{"compound": "1T-VTe2", "system": "(0001) plane strained biaxially by -3%", "method": "PBEsol+DMFT", "maximum PM-phase persistent d-shell moment [Bohr magnetons]": 0.851, "maximum short-time (τ = 0) d-shell moment [Bohr magnetons]": 2.091, "quasiparticle mass renormalisation": 1.811}
{"compound": "BeZn4Se5", "space_group": "No. 82", "method": "PBEsol+D3(BJ)", "E_form [eV atom⁻¹]": -0.63}